1. the reaction Mo(NH3)(Cp)* → Mo(NH2)(Cp)* + H* on Mo/N-terminated β-Mo2N(001): rev-vdW-DF2 N-H bond length in the transition state (breaking bond) 1.30 Å, modulus of the imaginary harmonic frequency of the transition structure on a rigid slab 1055 cm⁻¹, Bader charge on the adsorbate in the transition state (net) -0.14 e, ZPE correction to the forward barrier -0.16 eV
2. reaction Ti(N(CH3)2)2(NH)* → Ti(HN(CH3)2)(N(CH3)2)N* on N/Ti-terminated TiN(100): rev-vdW-DF2 N-H bond length in the transition state (breaking bond) 1.35 Å, length of the forming N-H bond in the transition state 1.38 Å, modulus of the imaginary harmonic frequency of the transition structure on a rigid slab 1543 cm⁻¹, Bader charge on the adsorbate in the transition state (net) -0.26 e, ZPE correction to the forward barrier -0.07 eV